monoclinic NiPtRu₄ [Pm] by HSE06 -> theoretical energy band gap 0.0 eV
Ga4Al4Te3SeS4 [P3m1], -3% uniaxial strain along [11-20] by r²SCAN+D3(BJ) -> elastic strain energy 6.873 meV atom⁻¹, uniaxial stress (tension positive) -2.918 GPa
C5H4N2O3Se2 [P-1] by HSE06+D3 -> cell length a 5.982 Å, unit-cell parameter b 7.538 Å, cell parameter along the c axis 9.433 Å, calculated density 2.561 g/cm³, mean nearest-neighbour distance 1.248 Å
orthorhombic LuTaO₄ (lutetium tantalate) [Cmc2₁], +3% [001] uniaxial strain, lateral dimensions fixed by r2SCAN -> mean nearest-neighbour distance 2.005 Å, minimum first-shell distance around Ta 1.861 Å, longest center-to-vertex distance in the Ta coordination polyhedron 2.169 Å
stannite SnHgCu₂Se₄ [I4̄2m], biaxially strained by -1.2% in the (001) plane by r2SCAN -> reflectance R at λ = 589 nm 28.96 %, 589 nm refractive index 2.845, imaginary refractive index (589 nm) 1.112, 193 nm refractive index 2.000, imaginary refractive index (193 nm) 1.732
trigonal PbP [P3̄m1] by rev-vdW-DF2 -> cell volume per atom 24 A^3/atom
triclinic In₇N₃Sb₂As₂ [P1] by r2SCAN (remark: doubtful: a label or description may not fit the structure that was computed) -> longest center-to-vertex distance in the In coordination polyhedron 2.770 Å
rock-salt cadmium oxide, biaxially strained by +2% in the (001) plane by HSE06 (remark: doubtful) -> theoretical energy band gap 0.7 eV [experiment: unstrained CdO (Fm-3m): optical gap = 2.5 eV (direct)]
rhombohedral SnZrNi₂O₆ [R3], alternating spin-up and spin-down (0001) planes by r2SCAN -> theoretical energy band gap 2.7 eV
tetragonal ordered Si₀.₅Ge₀.₅O₂ [I4̄] by rigid-ion Morse (force field) (remark: doubtful) -> B0 123 GPa
monoclinic Ag₂Mn [C2/m] by mBEEF -> net spin moment 0.0 μB/atom
trigonal Al₃Rh₂Ru [P3̄m1] by r²SCAN+rVV10 -> cell volume per atom 13 A^3/atom
PdAgB2F8 [P-3m1] by optB88-vdW -> DOS near EF (about ±0.4 eV) 0.604 states/eV per atom
NaHTe [P21/m] by HSE06 -> lowest optical-branch frequency at the BZ center (negative for an imaginary mode) 34.42 cm⁻¹
orthorhombic Pt₃Ni₄ [Imm2] by PBEsol -> cell volume per atom 13 A^3/atom
As2S3 [P-1], +1.5% uniaxial strain along [010], other dimensions held by r²SCAN+D3(BJ) (remark: doubtful) -> me* 0.84 m_0